First-principles data

| Crystal | Symmetry | Case | Theory | Remark | Result |
|---|---|---|---|---|---|
| K2NbRuO6 | Fm-3m | - | DFT (LDA) | doubtful: it includes the strain energy of another functional's geometry | formation energy per atom -2.26 eV atom⁻¹ |
| NbSn₂ | I4/mmm, tetragonal | - | PBEsol+DMFT | - | maximum dynamically screened moment of a d shell in the paramagnetic state 0.108 Bohr magnetons; maximum instantaneous local moment of a d shell 1.781 Bohr magnetons; quasiparticle mass renormalisation 1.111 |
| FrYTe₂ | P6₃/mmc, hexagonal | - | r²SCAN+SOC | - | effective mass of electrons 0.49 m_e |
| La₂CoSn | R3m, rhombohedral | -1.6% biaxial strain in the (11-20) plane | DFT (r2SCAN) | without LO-TO splitting | top zone-centre optical mode 185 cm-1 |
| HfSnO4 | I-4m2 | +1.6% biaxial strain in the (110) plane, other dimensions held | DFT (LDA) | - | computed band gap Eg 2.87 eV |
| ordered Sn₀.₂Ge₀.₇Si₀.₁ | Imm2, orthorhombic | - | hybrid DFT (HSE06) | - | computed band gap Eg 0.40 eV |
| double perovskite NaLa₂TaO₆ | - | +0.75% shear strain between [010] and [100] | DFT (PBEsol) | - | frequency of the lowest Γ-point optical mode (negative values denote imaginary frequencies) 58.59 cm-1 |
| Mg₂AgInSe₄ | I4̄2m, tetragonal | +1.5% biaxial strain in the (100) plane | hybrid DFT (HSE06) | without LO-TO splitting | top zone-centre optical mode 276 cm-1 |
| NaCdBi | F-43m | - | DFT (PBEsol) | - | formation energy per atom -0.19 eV atom⁻¹ |
| ordered ZnTe₀.₂₅S₀.₇₅ | P6₃mc, hexagonal | - | DFT (PBEsol) | - | harmonic average of the effective mass of holes over crystal directions 0.354 m_e; isotropic shear modulus μ (Hill approximation) 30.26 GPa; VRH Young's modulus 79.19 GPa; elastic stiffness c11 110.1 GPa; elastic stiffness c12 51.33 GPa; elastic stiffness c13 40.97 GPa |
| RbTaF₆ | Fm3̄m, cubic | +3% uniaxial strain along [111], other dimensions held | vdW-DF-C09 | - | strain energy Es 1.327 meV/atom; uniaxial stress (tension positive) 0.589 GPa |
| Na2LiTlI4 | Cmmm | -0.5% biaxial strain in the (010) plane | DFT (LDA) | - | static dielectric constant ε0 11.7 |